compound	space group	method	result
Hf2TaZn	P4/mmm	r2SCAN	interband contribution to ε2 at 0.5 eV 48; interband contribution to ε2 at 0.75 eV 33; interband contribution to ε2 at 1 eV 17; interband contribution to ε2 at 1.25 eV 15; interband contribution to ε2 at 1.5 eV 20; interband contribution to ε2 at 2 eV 19
Au9 Y1 Zn3	C2/m	r2SCAN	interband contribution to ε2 at 3 eV 7.5; interband contribution to ε2 at 5 eV 5.1
La3Pd2Au4	C2/m	r2SCAN	interband contribution to ε2 at 0.5 eV 57; interband contribution to ε2 at 0.75 eV 35; interband contribution to ε2 at 1 eV 26; interband contribution to ε2 at 1.25 eV 21; interband contribution to ε2 at 1.5 eV 15; interband contribution to ε2 at 2 eV 7.5
Cu2 Ge1 Ni1	I4/mmm	r2SCAN	interband contribution to ε2 at 0.5 eV 15; interband contribution to ε2 at 0.75 eV 14; interband contribution to ε2 at 1 eV 25; interband contribution to ε2 at 1.25 eV 27; interband contribution to ε2 at 1.5 eV 26; interband contribution to ε2 at 2 eV 14
Bi1 La4 Se2 Te1	P2/m	r2SCAN+rVV10	interband contribution to ε2 at 0.5 eV 53; interband contribution to ε2 at 0.75 eV 29; interband contribution to ε2 at 1 eV 9.9; interband contribution to ε2 at 1.25 eV 4.7; interband contribution to ε2 at 1.5 eV 3.5; interband contribution to ε2 at 2 eV 4.4
Au3 Ga1 Sn1	C2/m	r2SCAN	interband contribution to ε2 at 0.5 eV 124; interband contribution to ε2 at 0.75 eV 90; interband contribution to ε2 at 1 eV 68; interband contribution to ε2 at 1.25 eV 45; interband contribution to ε2 at 1.5 eV 33; interband contribution to ε2 at 2 eV 20
Li4 P3	Pnma	r2SCAN	interband contribution to ε2 at 0.5 eV 1.6; interband contribution to ε2 at 0.75 eV 2.0; interband contribution to ε2 at 1 eV 2.0; interband contribution to ε2 at 1.25 eV 2.1; interband contribution to ε2 at 1.5 eV 3.1; interband contribution to ε2 at 2 eV 7.4
Co1 Fe3	R3̄m	r2SCAN	interband contribution to ε2 at 0.5 eV 39; interband contribution to ε2 at 0.75 eV 32; interband contribution to ε2 at 1 eV 25; interband contribution to ε2 at 1.25 eV 22; interband contribution to ε2 at 1.5 eV 20; interband contribution to ε2 at 2 eV 19
Cu2 In1 Sc3	P4/mmm	r2SCAN	interband contribution to ε2 at 3 eV 11; interband contribution to ε2 at 5 eV 9.3
Al7 Ir4 La3	C2/m	r2SCAN	interband contribution to ε2 at 0.5 eV 69; interband contribution to ε2 at 0.75 eV 60; interband contribution to ε2 at 1 eV 45; interband contribution to ε2 at 1.25 eV 35; interband contribution to ε2 at 1.5 eV 29; interband contribution to ε2 at 2 eV 22
Ag2 Bi1 Sc1	P4/mmm	r2SCAN	interband contribution to ε2 at 3 eV 14; interband contribution to ε2 at 5 eV 8.1
Cu1 Ti2 Zn5	I4/mmm	r2SCAN	interband contribution to ε2 at 3 eV 16; interband contribution to ε2 at 5 eV 12